Calculated properties

single Al atom adsorbed on the Au(111) surface at a biaxial tensile strain of 3% by r²SCAN+rVV10 (remark: not checked against measurements; the adatom is metastable, as it's lower once it enters or rearranges the surface) → Ed (hopping, easiest direction) 0.139 eV, exchange-mechanism migration barrier of the adatom at the surface 0.077 eV
surface reaction Ir(CH2CHCH2)* + H* = Ir* + CH3CHCH2* on the (100) facet of Ir by rev-vdW-DF2 (remark: this method missed its lab check; the saddle is only one stage's, and another may be higher; DFT didn't follow the whole path; an earlier saddle may be higher) → transition-state energy relative to the separately adsorbed reactants 1.12 eV
α-cristobalite SiO2(101) with 4.9 single silanols per nm², reaction O-Ti(C5Me5)(OMe)2* + O3 → O-Ti(OMe)2(C5Me5O3)* (oxidant's insertion; following O-H* + Ti(C5Me5)(OMe)3 → O-Ti(C5Me5)(OMe)2* + MeOH; the grafted Ti is bonded to one O of the surface), 1.63 nm² cell by transition-state theory on r²SCAN+rVV10 (remark: not checked against measurements; one determinant describes ozone poorly) → common logarithm of the barrier-crossing frequency per free site, in s⁻¹, from the gas at 1 Torr and 100 °C 2.2, common logarithm of the barrier-crossing frequency per free site, in s⁻¹, from the gas at 1 Torr and 200 °C 2.1, common logarithm of the barrier-crossing frequency per free site, in s⁻¹, from the gas at 1 Torr and 300 °C 2.0, common logarithm of the barrier-crossing frequency per free site, in s⁻¹, from the gas at 1 Torr and 400 °C 2.0, log k (base 10, s⁻¹) referenced to the adsorbed state, T = 100 °C 7.7, log k (base 10, s⁻¹) referenced to the adsorbed state, T = 200 °C 8.6
α-AlF3(01-12) with a single AlF3 ad-unit, ligand transfer F* + SiI(CH3)3 → I* + SiF(CH3)3, which hands I to the added Al atom (originally bonded to 5 F), surface unit cell of 1.92 nm² by rev-vdW-DF2//r²SCAN+rVV10 (remark: not checked against measurements) → E_ads before reaction (negative = bound) -0.87 eV, reaction energy from the separated reactants to the adsorbed products, before desorption -0.57 eV, ΔE (separated reactants → separated products, most stable surface structure found) 0.00 eV
zinc-blende SiGe, Ni_Si, chemically ordered alloy, most stable configuration at every charge state by hybrid DFT (HSE06) (remark: the same atoms are lower as another defect; the spin is unsure; it may have changed its form; a charge isn't stable at this strain; not checked against measurements) → ε(+1/0) − E_VBM for the lowest-energy orientation under [110] uniaxial stress at -1% strain -0.043 eV
amorphous Ga-Zn oxide (Ga:Zn = 1:2), O atom (neighbours Zn at 1.88 Å (which has 4 O), Zn at 1.89 Å (3 O), Zn at 1.91 Å (4 O); 3.21 Å from the defect) at an O vacancy (charge 0; the missing O was bonded to 1 Ga and 3 Zn; nearest metals Zn at 1.6 Å, Zn at 1.7 Å, Ga at 1.8 Å, Zn at 2.3 Å and Zn at 3.5 Å) by LAK ΔSCF on r²SCAN geometries (remark: not checked against measurements; a learned potential made the glass) → O 1s BE shift vs. mean O BE of the defect-free film -0.73 eV
amorphous InGaO_x (In/Ga = 1/2), O atom (bonded to 1 In and 2 Ga; 2.95 Å from the defect) at interstitial H (charge -1; as H on metal; nearest metals Ga at 1.5 Å, Ga at 1.9 Å, Ga at 2.8 Å, In at 3.0 Å and Ga at 3.1 Å) by HSE06 on r²SCAN geometries (remark: such values missed their lab check; a learned potential made the glass; usually not the lowest form at this charge) → ¹⁷O C_Q 5.56 MHz
initially bare anatase TiO2(001), after adsorbing 5.5 HF per nm², reaction HF(g) → HF(surface, split or whole), 1.28 nm² cell by HSE06//r²SCAN+rVV10 (remark: not checked against measurements; a rebuilt layer, which a real surface needn't reach; the starting surface has a lower form) → average ΔE of reaction over the coverage range from zero to the present coverage -1.63 eV, interval-averaged reaction energy (coverage from 3.1/nm² to the current coverage) -0.97 eV
amorphous In-Zn oxide (In:Zn = 1:2), O atom (of a hydroxyl; neighbours Zn at 2.07 Å (which has 4 O), In at 2.17 Å (5 O), Zn at 2.21 Å (4 O); H at 0.974 Å; 0.97 Å from the defect) at an O vacancy holding two H (charge +2; as one H on metal and a hydroxyl; the missing O was bonded to 2 In and 2 Zn; nearest metals In at 2.1 Å, Zn at 2.1 Å, Zn at 2.4 Å, In at 2.8 Å and Zn at 3.0 Å) by HSE06 on r²SCAN geometries (remark: such values missed their lab check; a learned potential made the glass) → ¹⁷O C_Q -6.20 MHz, EFG tensor asymmetry 0.15
monoclinic hafnium(IV) oxide (space group P2_1/c), Zr_Hf-Sr_Hf, charge -1, spin 1/2, about C1 symmetry, nucleus: Hf with 7 O at 2.02 to 2.42 Å, 2.03 Å from the atom with the most spin by PBEsol on HSE06 geometries → net unpaired spin inside the atomic Voronoi polyhedron -0.011 electrons
single Cl atom on freestanding graphene with a pore formed by removing one C₆ ring and replacing the 6 edge atoms with N by rev-vdW-DF2 on r²SCAN+rVV10 geometries (remark: r2SCAN+rVV10 missed the one such barrier measured; partly strain, at r2SCAN+rVV10's lattice constant) → transition-state energy for passing through, relative to an adatom on the pristine sheet 0.94 eV
YAl3N4 (space group Cm), Nb on Al's site, an ordered alloy, on the 2a site with 4 N neighbours at a mean 1.95 Å by hybrid DFT (HSE06) → ZPL energy for hole capture by the +1 charge state 2.43 eV, dFC (hole capture, initial charge state +1) 0.79 eV, mean phonon energy Eph for capture of a hole by the +1 charge state 77 meV, Huang–Rhys factor (lower bound) for hole capture in the +1 charge state 10.3, classical barrier ΔEb for non-radiative hole capture in the +1 charge state 0.84 eV, peak emission energy Eem for hole capture at charge +1 (if radiative) 1.63 eV
HfZrO4 (hafnium zirconate) (space group Pc), Y_Zr, total magnetic moment 2 μB for q = +1 and 1 μB for q = 0 by hybrid DFT (HSE06) (remark: the same atoms are lower as another defect; the host also self-traps holes; from an extrapolated curve; such barriers missed their lab check, and real ones can be far lower) → nonradiative hole capture barrier in the Marcus approximation, charge state 0 before capture 0.10 eV
N on O's site near the interface of SiO2 on the polar faces of 4H-SiC, 0.9 Å into the amorphous SiO2 from interface 1, the Si face, (0001), of 4H-SiC against SiO2, at a site bonded to 2 Si by TASK (remark: one site in one model; shallow levels aren't counted) → favoured charge state with the Fermi energy at the 4H-SiC VBM 0.00 e, stable charge q for a Fermi energy at the 4H-SiC conduction-band edge -1 e
4H-carborundum, Hg_Si, 4H polytype, charge -1, spin 1/2, on the hexagonal site of Si, about C1 symmetry, nucleus: C with 3 Si at 1.84 to 1.85 Å and 1 Hg at 2.22 Å, with the most spin by PBEsol on HSE06 geometries → isotropic ¹³C hyperfine coupling constant 23.0 MHz, axial component b of the carbon-13 hyperfine tensor (A∥ = a + 2b) 28.3 MHz, net unpaired spin inside the atomic Voronoi polyhedron 0.294 electrons
6-cation-layer (01-11) free-standing slab of La2O3 in the hexagonal P-3m1 phase, 2×1 slab supercell, top and bottom each binding 3 HF per 55 Å² cell, (hkl) in the 3.9 × 3.9 × 6.1 Å setting by LDA on r²SCAN+rVV10 geometries (remark: not checked against measurements; sensitive to the arrangement of H) → magnitude of the vacuum potential step across the slab 0.01 eV
decomposition of HF* to F* and H* on the (110) surface of Al3Ti, Al-terminated and precovered with 15.0 F per nm², 1.4 nm² surface supercell by harmonic transition-state theory on optB88-vdW//rev-vdW-DF2 (remark: the same calculation in rev-vdW-DF2 missed its lab check on clean surfaces' barriers; the layer has a lower arrangement that the search missed; the barrier may be too high, as the path starts above the reactants' lowest state; the surface itself rearranges; counts from the reactant's rearranged layer; the top may be too high, as its layer is in a higher form than the reactant's; may include a further rebuilding of the surface; a lower path, on which other bonds change too, may exist; the saddle is mainly another motion than the bond's breaking) → log10 of the reactive sticking probability at 300 °C, assuming no blocking by the layer -14.3
Ga vacancy point defect near the junction of GaN(0001) and Al0.25Ga0.75N lattice-coherent with it in the plane, 6.1 Å into the Al0.25Ga0.75N from interface 2, the N-face (000-1) of GaN against Al0.25Ga0.75N, site bonded to 4 N by hybrid DFT (HSE06) (remark: one site in one model; this method missed its lab check) → isotropic 14N hyperfine parameter at the most spin-polarized atom in charge state 0 11.6 MHz
gaseous GeH(NMe2)2, name: bis(dimethylamido)hydridogermanium by binary-encounter-Bethe (BEB) theory on G0W0 levels//ωB97X-D3(BJ) (remark: not checked against measurements) → Maxwellian EII rate coefficient at kT_e = 2 eV 1.1e-15 m³/s, Maxwellian EII rate coefficient at kT_e = 3 eV 6.5e-15 m³/s, Maxwellian EII rate coefficient at kT_e = 5 eV 3.5e-14 m³/s, Maxwellian EII rate coefficient at kT_e = 10 eV 1.6e-13 m³/s
amorphous In-Ga-Zn oxide (In:Ga:Zn = 1:4:1), O atom (bonded to 2 Ga and 1 Zn; 2.70 Å from the defect) at an O vacancy holding one H (charge -1; as H on metal; the missing O was bonded to 2 Ga and 1 Zn; nearest metals Ga at 1.5 Å, Ga at 1.5 Å, Zn at 2.1 Å, Zn at 3.5 Å and Zn at 3.6 Å) by DFT (r2SCAN) (remark: such values missed their lab check; a learned potential made the glass; metals trap two of the electrons, and in HSE06 such forms are almost never as stable as charge +1) → ¹⁷O C_Q 5.92 MHz, EFG tensor asymmetry 0.36
magnesium aluminium oxide spinel, Si_Al by r²SCAN with HSE06 band edges (remark: a further charge may be stable; this method missed its lab check) → q_max (stable charge states) 1 e, lowest stable defect charge state 0.00 e
SiO2 on the polar planes of GaN, N atom (bonded to 3 Ga at 1.83 to 1.84 Å; 0.0 Å from the defect's centre; 1.0 Å into the GaN from the interface at the N face (000-1) of GaN) at an N dangling bond (backed by three Ga) (charge -1; 1.0 Å into the GaN from the interface at the N face (000-1) of GaN) in a stack by r²SCAN ΔSCF on HSE06 geometries (remark: atoms' shifts narrowly missed their lab check; one small model of the interface) → N 1s core-level shift (CLS) referenced to the same atom in the defect-free cell -2.62 eV
IrO2 (iridium(IV) oxide) (space group P4_2/mnm), vacancy-assisted Os migration, substitutional on the Ir site, paired with V_Ir by DFT (r2SCAN) (remark: not checked against measurements; activation energies built on it missed their lab check) → migration barrier in all three dimensions 5.20 eV, maximum saddle-point energy of the dopant-moving jumps, with the lowest dopant–vacancy pair as zero 5.20 eV
V_O with added F near the a-Al2O3/a-InGaZnO4 interface, depth in a-InGaZnO4 = 6.6 Å, relative to interface 2 by DFT (r2SCAN) (remark: one site in one model; a lower structure may be missing; not checked against measurements) → Eb(F) referenced to F interstitial 6.3 Å inside a-InGaZnO4, bound > 0, EF = EV of a-InGaZnO4 1.31 eV